First-principles data

With TASK, we obtain for Al-on-In substitutional defect near the amorphous HfO2/amorphous In2O3 heterointerface (6.7 Å deep in a-In2O3, measured from interface 1) (remark: one site in one model; shallow levels aren't counted) a charge state stable throughout the band gap of amorphous In2O3 of 0.00 e.